One impact of a neutral 25 eV He atom on structurally rearranged model of a-Si3N4 with F and NH species (perpendicular incidence, target point 0.1 Å from the highest Si, line 0.69 Å from F lying 0.6 Å above the top and 0.10 Å from Si lying 0.8 Å below the top, substrate at 0 K) was studied in r2SCAN molecular dynamics (remark: not checked against measurements; one trajectory, not a mean; a learned potential made the glass), where its exit energy of the reflected He equals 11.02 eV, its fraction of incident energy retained by the reflected He equals 44.1 %, its angle of reflection θ_r of He relative to the normal equals 62 degrees and its lab-frame scattering angle of reflected He w.r.t. its incident direction equals 118 degrees.